Simulation summary

GaClF2 (space group C2/m) by r2SCAN+rVV10 => volume per atom 16.0 Å³/atom
intermetallic BaPt3Al2 (space group P6/mmm) by r2SCAN meta-GGA => mass per unit volume 11.30 g/cm3, formation energy with respect to competing phases 5 meV/atom, cohesive energy 5.41 eV atom⁻¹, density of states at the Fermi level 0.36 per eV per atom